First-principles data

r²SCAN+rVV10 gives triclinic Au2CmBr5 in No. 2 a formation energy from the elements of -1.07 eV/atom.
r2SCAN gives CuTiTaO5 in P21 a net spin moment of 0.00 μ_B/atom.
r2SCAN gives orthorhombic PbGe2O6 in No. 18 a net spin moment of 0.00 μ_B/atom.
r2SCAN gives orthorhombic RuNb2O6 in No. 60 a ρ of 6.28 g cm⁻³, an energy relative to competing phases of 6 meV/atom and a cohesive energy (E_coh) of 6.46 eV/atom.
r2SCAN gives monoclinic Y2CoVN4 in No. 11 a ρ of 5.04 g cm⁻³, an energy relative to competing phases of 157 meV/atom and a cohesive energy (E_coh) of 5.77 eV/atom.
PBEsol+DMFT at 600 K with a fixed double counting gives monoclinic Fe6Co2Rh3Ga in No. 10 (double counting: fixed, bands: pbesol, kelvin: 600) a magnetic-ion contribution to the states at the poorer edge of the DMFT gap (0 if there is no gap or a wide band sets it) of 0.00 % and a site-averaged persistent magnetic moment μ_Fe in DMFT of 2.55 μB.
r2SCAN gives tetragonal ordered CuGa0.5Al0.5S2 in No. 121 an average sound velocity vm of 3.44 km/s, a max. P-wave velocity VP over all directions of 6.35 km/s, a minimum sound velocity over all directions of 2.37 km/s, an acoustic impedance Z (polycrystal) of 23.5 MRayl and a minimum lattice thermal conductivity at 300 K (Cahill model) of 0.86 W/mK.
r²SCAN+U+rVV10 predicts that triclinic Co2ClF3 in No. 2 has a net spin moment of 0.25 μ_B/atom.
r2SCAN predicts that orthorhombic Al2ZrN3 in No. 71 has a formation energy from the elements of -1.33 eV/atom.
spin-polarised G₀W₀@HSE06 (with r²SCAN+U's spin-orbit coupling added) gives orthorhombic La2CuO4 in No. 64 a CBM spin splitting (G0W0+SOC, HSE06 starting point) of 0.00 eV, a HSE06+G0W0 band gap with spin-orbit coupling of 4.08 eV and an energy of the lowest unoccupied d state above the CBM (G0W0 on HSE06, with SOC) of 0.05 eV.
r2SCAN gives trigonal ZrNb3Fe8 in No. 164 a net spin moment of 1.41 μ_B/atom.
r²SCAN+rVV10 gives La2Ni2Te5 in C2/m a formation energy from the elements of -1.09 eV/atom.
r²SCAN+rVV10 predicts that ZrV2S5 in C2 has a formation energy from the elements of -1.41 eV/atom.
r2SCAN predicts that monoclinic AgCu3Ni2Ge2S8 in No. 3 has a formation energy from the elements of -0.39 eV/atom.
r²SCAN+U predicts that monoclinic Fe11O16 in No. 10 has a net spin moment of 0.52 μ_B/atom.
r2SCAN predicts that a hexagonal Fe4Ru3Pd(11-20) slab in No. 187 has a specific surface energy of 2.31 J m⁻².
r2SCAN gives orthorhombic Li3MnGe4As2 in No. 59 a ρ of 4.28 g cm⁻³, an energy relative to competing phases of 144 meV/atom, a cohesive energy (E_coh) of 3.22 eV/atom and a DOS at the Fermi level of 0.13 per eV per atom.
r2SCAN predicts that LiAgFeNbO5 in Pca21 has an E(lowest collinear) − E(spin spiral) of 9.1 meV per magnetic atom and a departure from collinearity between the closest mutually rotated neighbouring moments in the spiral of 89 deg.
r2SCAN predicts that 6H-BaTcO3 in P63/mmc has a ρ of 6.94 g cm⁻³, an energy relative to competing phases of -73 meV/atom and a cohesive energy (E_coh) of 5.78 eV/atom.
r²SCAN+U predicts that orthorhombic CoFe2O4 in No. 74 has a rigidity modulus of 72 GPa and a Young's modulus of 192 GPa.
HSE06 predicts that Cu3VO6 in P-1 has a formation energy from the elements of -1.20 eV/atom.
r²SCAN+rVV10 gives orthorhombic Nb2SiO7 in No. 63 (spin polarisation off) an atomic volume of 12.6 Å³/atom.
HSE06 gives trigonal CaCd2Br6 in No. 162 a calculated bandgap of 4.03 eV.
r²SCAN+rVV10 gives tetragonal Ag2ZnIn in No. 123 a ρ of 9.40 g cm⁻³, an energy relative to competing phases of 45 meV/atom, a cohesive energy (E_coh) of 2.68 eV/atom and a DOS at the Fermi level of 0.20 per eV per atom.
r²SCAN+rVV10 predicts that W2S5 in P1 has a calculated smallest direct gap of 1.55 eV.
r2SCAN predicts that Al2SiO5 in Imm2 has a net spin moment of 0.00 μ_B/atom.
r²SCAN+U+rVV10 predicts that triclinic Cu3Si4CO12F2 in No. 2 has a bulk modulus B of 53 GPa.
r²SCAN+U+rVV10 gives orthorhombic Ba4ZnScRuMoO12 in No. 59 a rigidity modulus of 83 GPa and a Young's modulus of 211 GPa.
r²SCAN+U predicts that orthorhombic BiCu2O2(PO4) in No. 62 has a formation energy from the elements of -1.62 eV/atom.
r2SCAN gives the (100) surface of Ca2TiReO6 in P21/c a specific surface energy of 1.51 J m⁻².
r²SCAN+U gives tetragonal HfW4O12 in No. 139 an E(lowest collinear) − E(spin spiral) of 0.0 meV per magnetic atom, a share of the cost of twisting the spins removed by exchange frustration of 20 %, a departure from collinearity between the closest mutually rotated neighbouring moments in the spiral of 0.00 deg and a spin-spiral rotation angle per unit length of 0 ° per nm.
r²SCAN+rVV10 predicts that an orthorhombic Mn2ZnSn(0 1 0) slab in No. 63 has a specific surface energy of 1.00 J m⁻².